Within r²SCAN+rVV10 + harmonic transition-state theory on rescaled rev-vdW-DF2 geometries and vibrations, inward diffusion of H at the Ru/Si-terminated CsCl-type RuSi(110) surface (the most weakly bound atom of an adsorbed layer of 9.6 H atoms/nm² (7 per cell), with the others left on the surface, from its most stable site on the surface to that up to 2.15 Å deep, no tunneling) (remark: not checked against measurements) is found to have a log10 of the rate constant in s⁻¹ (200 °C) of -1.8, a log10 of the rate constant in s⁻¹ (300 °C) of 0.8 and a log10 of the rate constant in s⁻¹ (400 °C) of 2.6. Within transition-state theory on ωB97M-V//PBE0-D3(BJ) with Lindemann falloff, the gas-phase reaction Si2H6 → SiH3SiH + H2 (remark: this method missed its lab check on main-group rates; the saddle lies below the separated products) is found to have a log10 of the rate constant in s⁻¹ (300 °C, in 100 Pa of N2) of -5.0. Within RPBE + harmonic transition-state theory on rescaled rev-vdW-DF2 geometries and vibrations, out-diffusion of hydrogen at the (111) face of rhodium (the most weakly bound atom of an adsorbed layer of 14.2 H atoms/nm² (8 per cell), with the others left on the surface, from its most stable site 2.15 to 4.3 Å deep to that up to 2.15 Å deep, no tunneling) (remark: not checked against measurements) is found to have a log10 of the rate constant in s⁻¹ (200 °C) of 7.8, a log10 of the rate constant in s⁻¹ (300 °C) of 8.7 and a log10 of the rate constant in s⁻¹ (400 °C) of 9.3. Within transition-state theory on r²SCAN-D4//PBE0-D3(BJ) with Lindemann falloff, the gas-phase reaction Zn(C2H5)I → ZnHI + C2H4 (remark: the same calculation in ωB97M-V missed its lab check on main-group rates) is found to have a log10 of the rate constant in s⁻¹ (300 °C, in 100 Pa of N2) of -4.9.